crystal, symmetry, case, functional, remark, a_iso(⁴⁵Sc) [MHz], anisotropic hyperfine constant b of ⁴⁵Sc (A∥ = a + 2b) [MHz]
wurtzite AlN, P63mc, "Ca on Al's site next to Sc on Al's site, charge 0, spin 1/2, about C1 symmetry, nucleus: Sc with 5 N at 2.01 to 2.88 Å, part of the defect, 4.0 Å from the atom with the most spin", DD-PBE0 on HSE06 geometries, transition-metal guests' couplings missed their lab check, -0.52, 0.28
polar orthorhombic HfO2, Pca21, "silicon on the hafnium site next to scandium on the hafnium site (SiHf–ScHf), charge -2, spin 1/2, about C1 symmetry, nucleus: Sc with 7 O at 2.13 to 2.35 Å, part of the defect, 3.25 Å from the atom with the most spin", PBEsol on HSE06 geometries, transition-metal guests' couplings missed their lab check; the electron may be partly the host's own, 5.54, 1.46